Calculated properties

Q: What does band alignment (HSE06, as a correction to r²SCAN+rVV10) give for a (110) slab of chalcopyrite lithium gallium telluride (remark: about 0.3 eV less on a face of like energy)?
A: The HSE06 limiting driving force for water splitting at pH 7 on the most stable surface is 0.63 eV.

Task: estimate the band alignment (HSE06, as a correction to r²SCAN+rVV10) result for a (010) slab of GaBiO₃ in Pcca, No. 54.
Answer: HSE06 limiting driving force for water splitting at pH 7 on the most stable surface 0.07 eV

Task: estimate the band alignment (HSE06, as a correction to r²SCAN+rVV10) result for the (102) surface of Ga4GeSb2Te in I-4 (against: water).
Answer: HSE06 limiting driving force for water splitting at pH 7 on the most stable surface -0.45 eV

Q: What does band alignment (HSE06, as a correction to r²SCAN+rVV10) give for a (001) slab of CdBaS₂ in Pnma, No. 62 (remark: about 0.6 eV less on a face of like energy)?
A: The HSE06 limiting driving force for water splitting at pH 7 on the most stable surface is 0.21 eV.